Computed values

r2SCAN+rVV10 run on cesium hexachlorogermanate [Fm3̄m], (331) surface plane, terminated by 2 Cl over CsCl, from the bulk band edges finished: electron affinity = 4.76 eV
r2SCAN+U run on Ca2MnTa2O8 [C2/c], (001) surface, ending in half a plane of O over half a plane of O, half a plane of O and O, from the bulk band edges finished: electron affinity = 2.42 eV
r2SCAN+rVV10 run on In₂SiF₆ [Fmmm], (001) surface plane, terminated by In over 2 F, from the bulk band edges finished: electron affinity = 2.86 eV
r2SCAN run on Cu₂CaS₂ [P3̄m1], (101̄2) surface plane, terminated by S over Cu, from the bulk band edges finished: electron affinity = 2.70 eV
HSE06 run on C₄H₆DyFO₆ [C2/m], (111̄) surface plane, terminated by half a plane of H₄O₂ over H, from the bulk band edges (remark: 4f levels left out) finished: electron affinity = 1.39 eV
r2SCAN run on Al4CON2 [I-42m], (101) surface, ending in half a plane of O over Al, from the bulk band edges finished: electron affinity = 2.98 eV
HSE06 run on wurtzite boron phosphide, (101̄0) surface plane, terminated by BP over BP, from the bulk band edges finished: electron affinity = 3.49 eV
r2SCAN run on Sn₂CdBeP₄ [I4̄], (001) surface plane, terminated by half a plane of P over BeSn, from the bulk band edges finished: electron affinity = 4.29 eV
HSE06 run on SnMnAgS₄ [Imma], (011) surface plane, terminated by Sn over Ag, from the bulk band edges finished: electron affinity = 4.45 eV
HSE06 run on LuAP [Imma], (130) surface plane, terminated by half a plane of LuO over O, from the bulk band edges finished: electron affinity = 0.55 eV
HSE06 run on MgSrSbF [P4/nmm], (101) surface plane, terminated by Sr over MgF, from the bulk band edges finished: electron affinity = 1.71 eV
r2SCAN+rVV10 run on wurtzite gallium antimonide [P6₃mc], (112̄0) surface plane, terminated by GaSb over GaSb, from the bulk band edges finished: electron affinity = 4.05 eV; vs measured: GaSb (F-43m): electron affinity = 4.03 eV